Simulation summary

At the PET-OMat-S (machine-learned potential) level, Ga₃AlN₃Sb in R3m shows a compression modulus of 108 GPa.
At the rVV10 level, Hg₂Br₃I in Cm shows a compression modulus of 14 GPa.
At the DFT (PBEsol) level, Mo₂RhC in P6₃/mmc shows a compression modulus of 280 GPa.
At the DFT (PBEsol) level, indium arsenate (InAsO₄) in I4₁/amd shows a compression modulus of 139 GPa.
At the DFT (PBEsol) level, BaIr₂Ni in R3m shows a compression modulus of 109 GPa.
At the HSEsol level, MgSc₂HfO₆ in R3̄ shows a compression modulus of 131 GPa.
According to DFT (PBEsol), Co2NiMgN in P4/mmm has a compression modulus of 191 GPa.
At the DFT (PBEsol) level, InAl₄Sb₅ in Imm2 shows a compression modulus of 51 GPa.
At the PET-OMat-S (machine-learned potential) level, Zr₂VAl₃ in R3̄m shows a compression modulus of 105 GPa.
At the PET-OMAD-S (machine-learned potential) level, MgPbSSe in R3m shows a compression modulus of 59 GPa.
According to DFT (PBEsol), La₃ZrO in Pm3̄m has a compression modulus of 69 GPa.
At the DFT (PBEsol) level, MgNb₂Rh₃ in P4/mmm shows a compression modulus of 180 GPa.